First-principles data

Formula & Space group & Method & Result \\
\hline
CdHg2Zn2Se5 & Imm2 & PET-OMAD-S (machine-learned potential) & G$_{VRH}$ 18.71 GPa; E$_{Hill}$ 50.42 GPa; Poisson's ratio (Voigt–Reuss–Hill average) 0.347; longitudinal wave velocity of the polycrystalline aggregate 3.468 km s⁻¹; polycrystalline shear wave velocity 1.677 km s⁻¹; θ$_D$^el 189.6 K \\
SrCaAu$_2$Ga$_2$ & P$\bar{3}$m1 & PET-MAD-S 1.6 (machine-learned potential) & G$_{VRH}$ 20.83 GPa; E$_{Hill}$ 54.84 GPa; elastic stiffness coefficient c$_{11}$ 120.7 GPa; elastic stiffness coefficient c$_{12}$ 55.91 GPa; elastic stiffness coefficient c$_{13}$ 46.68 GPa; elastic stiffness coefficient c$_{33}$ 37.74 GPa \\
Zr3Pt2NiAl3 & P-62m & MACE-MPA-0 (machine-learned potential) & G$_{VRH}$ 46.60 GPa; E$_{Hill}$ 125.9 GPa; elastic stiffness coefficient c$_{11}$ 202.4 GPa; elastic stiffness coefficient c$_{12}$ 92.43 GPa; elastic stiffness coefficient c$_{13}$ 130.5 GPa; elastic stiffness coefficient c$_{33}$ 153.9 GPa \\
AgCuF$_6$ & R$\bar{3}$ & DFT-PBEsol & G$_{VRH}$ 22.85 GPa; E$_{Hill}$ 52.51 GPa; elastic stiffness coefficient c$_{11}$ 49.88 GPa; elastic stiffness coefficient c$_{12}$ -6.60 GPa; elastic stiffness coefficient c$_{13}$ 24.20 GPa; elastic stiffness coefficient c$_{33}$ 72.16 GPa \\
MnCo$_2$Al$_3$ & P4/mmm & PET-OMat-S (machine-learned potential) & G$_{VRH}$ 89.23 GPa; E$_{Hill}$ 225.2 GPa; elastic stiffness coefficient c$_{11}$ 279.2 GPa; elastic stiffness coefficient c$_{12}$ 101.5 GPa; elastic stiffness coefficient c$_{13}$ 130.3 GPa; elastic stiffness coefficient c$_{33}$ 170.1 GPa \\
Sn$_2$Ge$_3$Se$_4$Te & Cm & PET-MAD-S 1.6 (machine-learned potential) & G$_{VRH}$ 17.72 GPa; E$_{Hill}$ 44.06 GPa; Poisson's ratio (Voigt–Reuss–Hill average) 0.243; longitudinal wave velocity of the polycrystalline aggregate 3.054 km s⁻¹; polycrystalline shear wave velocity 1.779 km s⁻¹; θ$_D$^el 196.7 K \\
Cr$_{12}$GaSn$_2$ & I4/m & MACE-MPA-0 (machine-learned potential) & G$_{VRH}$ 82.98 GPa; E$_{Hill}$ 213.4 GPa; elastic stiffness coefficient c$_{11}$ 262.9 GPa; elastic stiffness coefficient c$_{12}$ 111.7 GPa; elastic stiffness coefficient c$_{13}$ 117.2 GPa; elastic stiffness coefficient c$_{33}$ 279.5 GPa \\
Al$_2$Ga$_2$PSb$_3$ & Amm2 & MACE-MPA-0 (machine-learned potential) & G$_{VRH}$ 27.35 GPa; E$_{Hill}$ 70.18 GPa; maximum phonon frequency at Γ (simulation cell) 374.7 cm-1; Poisson's ratio (Voigt–Reuss–Hill average) 0.283; Vickers hardness H$_V$ from an empirical formula 4.130 GPa; longitudinal wave velocity of the polycrystalline aggregate 4.493 km s⁻¹ \\
Cs$_2$PdTeSe & Pmc2$_1$ & HISS & G$_{VRH}$ 6.42 GPa; E$_{Hill}$ 17.73 GPa; maximum phonon frequency at Γ (simulation cell) 228.4 cm-1; Poisson's ratio (Voigt–Reuss–Hill average) 0.380; longitudinal wave velocity of the polycrystalline aggregate 2.470 km s⁻¹; polycrystalline shear wave velocity 1.085 km s⁻¹ \\
SnGe$_2$Si$_2$ & P1 & PET-OMat-S (machine-learned potential) & G$_{VRH}$ 40.74 GPa; E$_{Hill}$ 99.71 GPa; maximum phonon frequency at Γ (simulation cell) 426.3 cm-1; energy relative to the composition-weighted average of Ge$_3$Si$_2$ and Sn$_3$Si$_2$ in their Imm2 forms 20.35 meV atom⁻¹; Poisson's ratio (Voigt–Reuss–Hill average) 0.224; Vickers hardness H$_V$ from an empirical formula 6.152 GPa \\
Cs$_2$SrSn$_2$S$_4$ & C2/m & DFT (LDA) & G$_{VRH}$ 13.01 GPa; E$_{Hill}$ 33.99 GPa; Poisson's ratio (Voigt–Reuss–Hill average) 0.306; longitudinal wave velocity of the polycrystalline aggregate 3.241 km s⁻¹; polycrystalline shear wave velocity 1.713 km s⁻¹ \\
WPt$_2$Ge$_3$ & Pmc2$_1$ & PET-OMAD-S (machine-learned potential) & G$_{VRH}$ 77.82 GPa; E$_{Hill}$ 204.9 GPa; Poisson's ratio (Voigt–Reuss–Hill average) 0.316; longitudinal wave velocity of the polycrystalline aggregate 4.556 km s⁻¹; polycrystalline shear wave velocity 2.362 km s⁻¹; θ$_D$^el 314.3 K \\
BaSr3La2O6 & C2 & MACE-MPA-0 (machine-learned potential) & G$_{VRH}$ 41.60 GPa; E$_{Hill}$ 103.3 GPa; maximum phonon frequency at Γ (simulation cell) 287.4 cm-1; energy relative to the composition-weighted average of Ba$_2$LaO$_3$ and Sr$_2$LaO$_3$ in their Immm forms 2.581 meV atom⁻¹; Poisson's ratio (Voigt–Reuss–Hill average) 0.242; longitudinal wave velocity of the polycrystalline aggregate 4.629 km s⁻¹ \\
Ag2Cu2Pd & Amm2 & SevenNet-0 (machine-learned potential) & G$_{VRH}$ 30.89 GPa; E$_{Hill}$ 85.38 GPa; maximum phonon frequency at Γ (simulation cell) 202.4 cm-1; energy relative to the composition-weighted average of Ag$_2$Cu$_3$ and Ag$_2$Pd$_3$ in their I4/mmm forms -49.70 meV atom⁻¹; Poisson's ratio (Voigt–Reuss–Hill average) 0.382; longitudinal wave velocity of the polycrystalline aggregate 4.031 km s⁻¹ \\
radium telluride & Fm$\bar{3}$m & PET-MAD-S 1.6 (machine-learned potential) & G$_{VRH}$ 13.62 GPa; E$_{Hill}$ 33.96 GPa; elastic stiffness coefficient c$_{11}$ 55.85 GPa; elastic stiffness coefficient c$_{12}$ 5.66 GPa; elastic stiffness coefficient c$_{44}$ 8.81 GPa; Poisson's ratio (Voigt–Reuss–Hill average) 0.247 \\
Zn2Si2P3Sb & C2 & DFT-HSE06 & G$_{VRH}$ 50.20 GPa; E$_{Hill}$ 124.6 GPa; Poisson's ratio (Voigt–Reuss–Hill average) 0.241; longitudinal wave velocity of the polycrystalline aggregate 6.080 km s⁻¹; polycrystalline shear wave velocity 3.552 km s⁻¹; θ$_D$^el 425.4 K \\
Ti$_2$Mo$_5$CrN$_8$ & P3m1 & PET-OMat-S (machine-learned potential) & G$_{VRH}$ 185.1 GPa; E$_{Hill}$ 463.0 GPa; elastic stiffness coefficient c$_{11}$ 518.1 GPa; elastic stiffness coefficient c$_{12}$ 175.7 GPa; elastic stiffness coefficient c$_{13}$ 185.6 GPa; elastic stiffness coefficient c$_{33}$ 679.5 GPa \\
K$_2$Na$_2$CuPdS$_4$ & Cm & PET-OMAD-S (machine-learned potential) & G$_{VRH}$ 17.59 GPa; E$_{Hill}$ 45.35 GPa; maximum phonon frequency at Γ (simulation cell) 328.4 cm-1; energy relative to the composition-weighted average of KNaPdS$_2$ and KNaCuS$_2$ in their Cmc21 forms 1.521 meV atom⁻¹; Poisson's ratio (Voigt–Reuss–Hill average) 0.289; longitudinal wave velocity of the polycrystalline aggregate 4.290 km s⁻¹ \\
MgCd$_2$Hg$_2$S$_5$ & I$\bar{4}$m2 & PET-OMat-S (machine-learned potential) & G$_{VRH}$ 17.30 GPa; E$_{Hill}$ 46.74 GPa; elastic stiffness coefficient c$_{11}$ 81.89 GPa; elastic stiffness coefficient c$_{12}$ 30.43 GPa; elastic stiffness coefficient c$_{13}$ 45.66 GPa; elastic stiffness coefficient c$_{33}$ 62.62 GPa \\
Rb$_5$AgAs$_2$ & R$\bar{3}$m & PET-OMat-S (machine-learned potential) & G$_{VRH}$ 6.11 GPa; E$_{Hill}$ 16.04 GPa; elastic stiffness coefficient c$_{11}$ 25.21 GPa; elastic stiffness coefficient c$_{12}$ 13.23 GPa; elastic stiffness coefficient c$_{13}$ 4.51 GPa; elastic stiffness coefficient c$_{33}$ 32.64 GPa \\
Zn$_2$In$_4$Se$_5$S$_3$ & Pm & MACE-MPA-0+D3(BJ) (machine-learned potential) & G$_{VRH}$ 8.49 GPa; E$_{Hill}$ 23.45 GPa; maximum phonon frequency at Γ (simulation cell) 337.7 cm-1; energy relative to the composition-weighted average of ZnIn$_2$S$_4$ and ZnIn$_2$Se$_4$ in their R3m forms 5.107 meV atom⁻¹; Poisson's ratio (Voigt–Reuss–Hill average) 0.380 \\
Ca$_2$Pd$_4$InSn & P$\bar{3}$m1 & SevenNet-l3i5 (machine-learned potential) & G$_{VRH}$ 25.07 GPa; E$_{Hill}$ 66.91 GPa; elastic stiffness coefficient c$_{11}$ 122.2 GPa; elastic stiffness coefficient c$_{12}$ 73.57 GPa; elastic stiffness coefficient c$_{13}$ 41.60 GPa; elastic stiffness coefficient c$_{33}$ 78.64 GPa \\
ZnPb$_3$Se$_4$ & Pm$\bar{3}$m & DFT-PBEsol & G$_{VRH}$ 27.58 GPa; E$_{Hill}$ 71.06 GPa; maximum phonon frequency at Γ (simulation cell) 118.3 cm-1; Poisson's ratio (Voigt–Reuss–Hill average) 0.288; longitudinal wave velocity of the polycrystalline aggregate 3.420 km s⁻¹; polycrystalline shear wave velocity 1.865 km s⁻¹ \\
Ca$_2$Mg$_{10}$AlGa$_3$ & C2 & PET-OMat-S (machine-learned potential) & G$_{VRH}$ 22.59 GPa; E$_{Hill}$ 56.59 GPa; maximum phonon frequency at Γ (simulation cell) 305.2 cm-1; Poisson's ratio (Voigt–Reuss–Hill average) 0.253; longitudinal wave velocity of the polycrystalline aggregate 5.245 km s⁻¹; polycrystalline shear wave velocity 3.017 km s⁻¹ \\